With PET-OMAD-S (machine-learned potential), we obtain for AgIn$_3$As$_2$Se$_2$ (P$\bar{4}$m2) a G$_{Hill}$ of 19.15 GPa, a modulus of elasticity (Hill average) of 51.19 GPa, an elastic stiffness coefficient c$_{11}$ of 84.47 GPa, an elastic stiffness coefficient c$_{12}$ of 29.45 GPa, an elastic stiffness coefficient c$_{13}$ of 44.01 GPa and an elastic stiffness coefficient c$_{33}$ of 66.61 GPa. When ZnSnO3 (R3c) is measured, the band gap is 3.4 eV. Calculations on LiNbO3-type ZnSnO$_3$ with DFT (PBEsol) yield a calculated band-gap energy of 1.28 eV. Calculations on CdPbAsP (P$\bar{4}$) (2:2 superlattice) with PET-MAD-S 1.6 (machine-learned potential) yield a G$_{Hill}$ of 21.23 GPa, a modulus of elasticity (Hill average) of 56.12 GPa, a Poisson's ratio (Hill) of 0.322, a v$_L$ (polycrystal) of 3.601 km/s, a v$_t$ (polycrystal) of 1.847 km/s and a Debye temperature derived from elastic moduli of 201.9 K. With optB86b-vdW, we obtain for TiGaRuIr (F$\bar{4}$3m) (1:1 superlattice) a calculated band-gap energy of 0.00 eV. Calculations on CaBiSbO$_4$ (Cm) (1:1 superlattice) with TASK yield an energy at which optical absorption first reaches 10 per micrometre of 4.579 eV, a R(589 nm) of 12.49 %, a real refractive index (589 nm) of 2.093, an imaginary part of the refractive index at 589 nm of 0.000, a real refractive index (193 nm) of 2.306 and an imaginary part of the refractive index at 193 nm of 1.025. Measurements on CsBiS2 (β, CsSbS2 type, P21/c) find a band gap of 1.43 eV. With HSE06 hybrid DFT, we obtain for CsBiS$_2$ (R3m) a calculated band-gap energy of 1.81 eV. Calculations on SnSb (Pmma) (1:1 superlattice) with PBEsol+D3(BJ) yield a DOS within ~0.4 eV of E$_F$ of 0.448 states/eV per atom. Calculations on La$_2$ZnCdSi$_2$ (Imm2) (1:1 superlattice) with PET-MAD-S 1.6 (machine-learned potential) yield a volume per atom of 23.8 Å³/atom.